| crystal | symmetry | functional | result |
|---|---|---|---|
| molybdenum(III) metaphosphate | Cc | r²SCAN+U | mean Bader atomic volume of molybdenum 12.7 Å3; mean Bader atomic volume of phosphorus 2.8 Å3; mean Bader atomic volume of oxygen 16.3 Å3 |
| Sc2Hf4Ga3N3 | C2/c | r2SCAN | mean Bader atomic volume of scandium 10.5 Å3; mean Bader atomic volume of hafnium 14.0 Å3; mean Bader atomic volume of gallium 23.9 Å3; mean Bader atomic volume of nitrogen 12.6 Å3 |
| Ge3 Ir4 Sr2 Zr1 | P$\bar{4}$m2 | r2SCAN | mean Bader atomic volume of strontium 17.2 Å3; mean Bader atomic volume of zirconium 14.3 Å3; mean Bader atomic volume of iridium 24.4 Å3; mean Bader atomic volume of germanium 16.6 Å3 |
| F11 Np2 Sr1 | Ibam | r²SCAN+U | mean Bader atomic volume of strontium 16.6 Å3; mean Bader atomic volume of neptunium 15.4 Å3; mean Bader atomic volume of fluorine 16.2 Å3 |
| C$_{12}$H$_{10}$Cl$_2$N$_2$Zn | P$\bar{1}$ | r²SCAN+rVV10 | mean Bader atomic volume of nitrogen 13.4 Å3; mean Bader atomic volume of hydrogen 6.2 Å3; mean Bader atomic volume of zinc 12.1 Å3; mean Bader atomic volume of carbon 10.1 Å3; mean Bader atomic volume of chlorine 32.8 Å3 |
| Ba2 Mg1 Sn6 | P$\bar{3}$m1 | r2SCAN | mean Bader atomic volume of barium 28.7 Å3; mean Bader atomic volume of magnesium 8.8 Å3; mean Bader atomic volume of tin 34.7 Å3 |
| Ge1 Ir3 Y2 | P6$_3$/mmc | r2SCAN | mean Bader atomic volume of yttrium 14.0 Å3; mean Bader atomic volume of iridium 21.3 Å3; mean Bader atomic volume of germanium 14.7 Å3 |
| CaN2F2 | C2/m | r²SCAN+rVV10 | mean Bader atomic volume of calcium 12.4 Å3; mean Bader atomic volume of nitrogen 18.1 Å3; mean Bader atomic volume of fluorine 16.9 Å3 |
| Au1 K1 Mg1 Te2 | Cmme | r²SCAN+rVV10 | mean Bader atomic volume of potassium 24.3 Å3; mean Bader atomic volume of magnesium 7.2 Å3; mean Bader atomic volume of gold 30.8 Å3; mean Bader atomic volume of tellurium 49.1 Å3 |
| Sc4GeSiC2 | P-6m2 | r2SCAN | mean Bader atomic volume of scandium 10.4 Å3; mean Bader atomic volume of germanium 28.2 Å3; mean Bader atomic volume of silicon 27.9 Å3; mean Bader atomic volume of carbon 17.2 Å3 |
| Ca1 O24 Y15 | C2 | r2SCAN | mean Bader atomic volume of calcium 12.0 Å3; mean Bader atomic volume of yttrium 12.9 Å3; mean Bader atomic volume of oxygen 16.4 Å3 |
| In1 Ta2 Ti4 | C2/m | r2SCAN | mean Bader atomic volume of titanium 14.1 Å3; mean Bader atomic volume of tantalum 22.5 Å3; mean Bader atomic volume of indium 26.3 Å3 |
| La2Au4Ga3Sb | P-4m2 | r2SCAN | mean Bader atomic volume of lanthanum 22.9 Å3; mean Bader atomic volume of gold 25.2 Å3; mean Bader atomic volume of gallium 16.1 Å3; mean Bader atomic volume of antimony 24.5 Å3 |
| BaAgAuSe2 | Cmme | r²SCAN+rVV10 | mean Bader atomic volume of silver 19.2 Å3; mean Bader atomic volume of barium 26.6 Å3; mean Bader atomic volume of gold 23.5 Å3; mean Bader atomic volume of selenium 28.1 Å3 |
| S6 Sb3 Sc1 | P2$_1$/m | r²SCAN+rVV10 | mean Bader atomic volume of scandium 10.6 Å3; mean Bader atomic volume of antimony 22.9 Å3; mean Bader atomic volume of sulfur 25.8 Å3 |
| Ag5 In1 Sr1 | I$\bar{4}$m2 | r2SCAN | mean Bader atomic volume of strontium 18.8 Å3; mean Bader atomic volume of silver 21.5 Å3; mean Bader atomic volume of indium 20.4 Å3 |
| Ag3 Cl6 Ni1 | R$\bar{3}$ | r²SCAN+U | mean Bader atomic volume of silver 19.2 Å3; mean Bader atomic volume of nickel 10.3 Å3; mean Bader atomic volume of chlorine 25.7 Å3 |
| Cs4MnAs2S8 | P-1 | r²SCAN+rVV10 | mean Bader atomic volume of cesium 37.7 Å3; mean Bader atomic volume of manganese 12.3 Å3; mean Bader atomic volume of arsenic 13.9 Å3; mean Bader atomic volume of sulfur 33.4 Å3 |
| Co1 Hf1 S3 Tl1 | P2$_1$/m | r2SCAN | mean Bader atomic volume of thallium 29.9 Å3; mean Bader atomic volume of cobalt 12.2 Å3; mean Bader atomic volume of hafnium 12.3 Å3; mean Bader atomic volume of sulfur 26.0 Å3 |
| Ca1 Cl5 Li1 Na2 | Cmc2$_1$ | r²SCAN+rVV10 | mean Bader atomic volume of sodium 10.2 Å3; mean Bader atomic volume of lithium 3.5 Å3; mean Bader atomic volume of calcium 12.7 Å3; mean Bader atomic volume of chlorine 34.2 Å3 |
| Bi1 I6 Na2 Tl1 | R3 | r²SCAN+rVV10 | mean Bader atomic volume of sodium 10.2 Å3; mean Bader atomic volume of thallium 33.2 Å3; mean Bader atomic volume of bismuth 24.8 Å3; mean Bader atomic volume of iodine 53.6 Å3 |
| europium(II) borohydride | Pbcn | r2SCAN | mean Bader atomic volume of europium 19.8 Å3; mean Bader atomic volume of boron 3.7 Å3; mean Bader atomic volume of hydrogen 9.6 Å3 |
| Cd1 Na2 S4 Th1 | P2/m | r2SCAN | mean Bader atomic volume of sodium 9.4 Å3; mean Bader atomic volume of cadmium 17.4 Å3; mean Bader atomic volume of thorium 20.5 Å3; mean Bader atomic volume of sulfur 32.2 Å3 |
| Mn1 Rh2 Sc1 | P4/mmm | r2SCAN | mean Bader atomic volume of scandium 9.8 Å3; mean Bader atomic volume of manganese 11.2 Å3; mean Bader atomic volume of rhodium 20.1 Å3 |
| Na2Mg2F7 | Fd-3m | r2SCAN | mean Bader atomic volume of sodium 8.5 Å3; mean Bader atomic volume of magnesium 4.3 Å3; mean Bader atomic volume of fluorine 15.6 Å3 |
| ZnTe | P63mc | r²SCAN+rVV10 | mean Bader atomic volume of zinc 16.8 Å3; mean Bader atomic volume of tellurium 39.4 Å3 |
| Ca2Fe2O7 | Fd-3m | r²SCAN+U | mean Bader atomic volume of calcium 11.0 Å3; mean Bader atomic volume of iron 6.5 Å3; mean Bader atomic volume of oxygen 12.5 Å3 |
| Y2Sc2CSb2 | I4/mmm | r2SCAN | mean Bader atomic volume of yttrium 17.4 Å3; mean Bader atomic volume of scandium 11.2 Å3; mean Bader atomic volume of carbon 17.3 Å3; mean Bader atomic volume of antimony 41.8 Å3 |
| La5 Li5 N12 Si4 | P$\bar{4}$b2 | r2SCAN | mean Bader atomic volume of lithium 3.3 Å3; mean Bader atomic volume of lanthanum 19.6 Å3; mean Bader atomic volume of silicon 3.3 Å3; mean Bader atomic volume of nitrogen 17.7 Å3 |
| AgBiNpS4 | Imma | r²SCAN+rVV10 | mean Bader atomic volume of silver 23.8 Å3; mean Bader atomic volume of bismuth 21.7 Å3; mean Bader atomic volume of neptunium 19.2 Å3; mean Bader atomic volume of sulfur 28.9 Å3 |
| Ba2 Br1 Sn1 | C2/m | r²SCAN+rVV10 | mean Bader atomic volume of barium 31.8 Å3; mean Bader atomic volume of tin 54.4 Å3; mean Bader atomic volume of bromine 39.9 Å3 |
| Am3 N11 Si6 | P4bm | r2SCAN | mean Bader atomic volume of americium 18.3 Å3; mean Bader atomic volume of silicon 3.1 Å3; mean Bader atomic volume of nitrogen 15.6 Å3 |